Simulation summary

- orthorhombic FeYO$_{3}$: r2SCAN meta-GGA density 5.71 g/cm³, energy above competing phases 0 meV/atom, cohesive energy 6.27 eV/atom; vs experiment: density 5.667 g/cm³ (perovskite, from unit-cell volume)